Computed values

* SrCu3Si2 in P63/mmc, (10-10) surface, 7.0 Å film: optPBE-vdW work function 4.24 eV